Simulation summary

When NdTiNbO6 (Pna21) is calculated with r2SCANh, the formation energy is -3.4 eV/atom.
When MoO3-II (#11) is calculated with r2SCAN+rVV10, the formation energy is -2.1 eV/atom. In the lab, MoO3 (orthorhombic MoO3 type, Pnma) shows a formation enthalpy of -180.3 kcal/mol (298 K).
When Ta4GeC3 (P63/mmc) is calculated with r2SCAN+rVV10, the formation energy is -0.6 eV/atom.
We ran r2SCAN+rVV10 on PbSn7O16 (Cmmm) and found that its formation energy is -1.8 eV/atom.
When ordered CuIn0.5Al0.5Se1.5S0.5 (#1) is calculated with DFT-r2SCAN, the formation energy is -0.7 eV/atom.
When ilmenite-type MnGeO3 (#148) is calculated with r2SCAN+U, the formation energy is -2.0 eV/atom.
When Mg2La8N9 (#166) is calculated with DFT-r2SCAN, the formation energy is -1.4 eV/atom.
We ran DFT-r2SCAN on Mo2O3(PO4)2 (Fmm2) and found that its formation energy is -2.2 eV/atom.
When CrAlF6 (#149) is calculated with r2SCAN+U, the formation energy is -3.4 eV/atom.
When SnZnCd4Cs2Se8 (#15) is calculated with r2SCAN+rVV10, the formation energy is -0.9 eV/atom.
When Zn2RbSb2 (#62) is calculated with DFT-r2SCAN, the formation energy is -0.3 eV/atom.
We ran DFT-PBEsol on Al6Co5Fe5Si4 (#82) and found that its formation energy is -0.6 eV/atom.
When Cd4TeSe3 (P-43m) is calculated with r2SCAN+rVV10, the formation energy is -0.7 eV/atom.
We ran DFT-r2SCAN on RuSi7 (#148) and found that its formation energy is 0.0 eV/atom.
We ran DFT-r2SCAN on SnSb (P63/mmc) and found that its formation energy is 0.1 eV/atom.
We ran DFT-r2SCAN on Ga2La2PbBaO8 (#10) and found that its formation energy is -2.6 eV/atom.